Simulation summary

compound & symmetry & system & functional & result \\
\hline
tetragonal ZrTi2N3 (110) surface & I4/mmm & 8.7 Å thin film & PET-MAD-S 1.6 (machine-learned potential) & surface energy γ 1.28 J m⁻² \\
orthorhombic ordered Sc0.75In0.125Al0.125N & Pmmm & substitutional C on the N site (C_N) (next to 1 Al and 5 Sc), doped with 12.5% carbon & GGA-PBE & lattice parameter a 3.196 angstrom; cell parameter along the b axis 6.389 angstrom; unit cell dimension c 9.063 angstrom; average distance from the impurity site to the 6 nearest atoms 2.271 angstrom; relative change in mean atomic volume 1.497 % \\